Simulation summary

## Ti2ZrMoC4 [R3m], (11-20) surface, 6.2 Å film
DFT (r2SCAN) results
mean nearest-neighbor separation: 2.041 Å
slab thickness between the outermost nuclei: 4.819 Å
shortest interatomic distance: 1.970 Å

## ThTi2O6 [C2/m]
r²SCAN+D3(BJ)-ATM results
remark: doubtful: it includes the strain energy of another functional's geometry
ΔEf: -3.64 eV per atom
experimental value: formation enthalpy = -3095 kJ/mol (monoclinic (thorutite), 298 K)

## CoGa4IrSc2 (010) [Amm2, #38], 10.2 Å film
BLYP results
remark: doubtful: it includes the strain energy of another functional's geometry
surface energy per unit area: 1.15 J/m2

## Al5Co (11-20) [P-3m1, #164], 8.4 Å film
optB88-vdW results
spin polarisation in the vicinity of the Fermi level: -25.58 %
largest local magnetic moment (spin contribution): 0.825 μB